Simulation summary

With RPBE, we obtain for a neutral Al vacancy in Ga2AlPAs2 in I-4m2 (under +2% of biaxial strain in the (001) plane (on the ordered crystal's own axes), 30-atom cell) (remark: doubtful: the moment doesn't fit the electron count, so bands are partly filled on this k-mesh) a net spin magnetisation per cell of 0.757 μ_B and a max. atomic spin moment m_s of 0.049 μ_B.